Simulation summary

We ran r2SCAN+rVV10 on a surface Ru atom (bonded to 9 Ru, and to O of the adsorbate; 1.2 Å below the adsorbate-free surface's top heavy atom) beside intact adsorbed MeCHO on Ru(0001)-p(2×2)-O (θ = 1/4, hcp sites) (areal coverage of 0.99 per square nanometer) and found that its shortest Ru-Ru bond distance is 2.58 angstrom, its maximum bond distance r_max(Ru–Ru) is 2.72 angstrom and its ruthenium–oxygen bond distance to the adsorbate is 2.13 angstrom.